First-principles data

Calculations on B33 HfNi in No. 63 with r²SCAN yield a mass density of 12.32 g/cm^3, an energy relative to the most stable decomposition products of -76 meV atom⁻¹, a cohesive energy E_c of 6.01 eV atom⁻¹ and an electronic DOS g(E_F) of 0.56 per eV per atom.
Calculations on gamma′-TiCo₃ with r²SCAN, from the Fermi surface yield an average Drude plasma frequency of 4.67 eV.